Simulation summary

| compound | theory | remark | result |
|---|---|---|---|
| SiO₂-Al₂O₃-BaO-Y₂O₃ glass (molar ratio 71.7:12.1:12.7:3.5) | r²SCAN+rVV10 | a learned potential made the glass | mass density (ρ) 2.971 g/cm³; Young's modulus E 69.2 GPa; mean cation coordination number 4.59; avg. bond length 1.941 angstrom; per-atom formation energy -3.13 eV per atom |
| Ge₄₄Te₃₅As₂₁ glass | r²SCAN with HSE06's shift | a learned potential made the glass; this method failed a lab check: Tauc gap, between like materials | theoretical E_Tauc 0.416 eV |
| amorphous Hf74Ge26 oxide | r2SCAN | a learned potential made the glass | DC dielectric constant 16.3 |
| S₆₀Se₃₅Ge₅ glass | r²SCAN+rVV10 | a learned potential made the glass | mass density (ρ) 2.926 g/cm³; Young's modulus E 10.6 GPa; mean number of nearest neighbours 2.10; avg. bond length 2.194 angstrom; per-atom formation energy 0.0488 eV per atom |
| amorphous Sb34As13Se53 | r2SCAN | a learned potential made the glass | DC dielectric constant 22.6 |
| amorphous Ta54Si46 oxide | r²SCAN with HSE06's shift | a learned potential made the glass | theoretical E_Tauc 5.12 eV; refractive index (633 nm) 1.777 |
| amorphous Sb50Ge17Te24Se9 | r²SCAN+rVV10 | a learned potential made the glass | mass density (ρ) 5.818 g/cm³; Young's modulus E 29.2 GPa; mean number of nearest neighbours 3.00; avg. bond length 2.787 angstrom; per-atom formation energy 0.0527 eV per atom |
| Ge₄₀Se₃₈As₂₂ glass | r2SCAN | a learned potential made the glass | DC dielectric constant 19.8 |
| TiO₂-Nb₂O₅-Ta₂O₅ glass (molar ratio 77.3:18.4:4.3) | r²SCAN+rVV10 | a learned potential made the glass | mass density (ρ) 4.624 g/cm³; Young's modulus E 105 GPa; mean cation coordination number 5.75; avg. bond length 1.960 angstrom; per-atom formation energy -3.12 eV per atom |
| amorphous Ge25S75 | r²SCAN+D3 | a learned potential made the glass | ΔE_form -0.189 eV per atom |
| HfO₂-SiO₂ glass (44 mol% SiO₂, balance HfO₂) | r2SCAN | a learned potential made the glass | DC dielectric constant 10.1 |
| La₂O₃-SiO₂-HfO₂ glass (molar ratio 25:42.5:32.5) | r²SCAN+rVV10 | a learned potential made the glass | mass density (ρ) 5.856 g/cm³; Young's modulus E 85.3 GPa; mean cation coordination number 5.79; avg. bond length 2.192 angstrom; per-atom formation energy -3.51 eV per atom |